We ran r²SCAN+rVV10 on MoNi2Se5 (P3m1) and found that its energy of formation is -0.5 eV per atom.
We ran r²SCAN+rVV10 on HfCdBi2S6 (Pbcn) (spin-restricted) and found that its energy of formation is -0.9 eV per atom.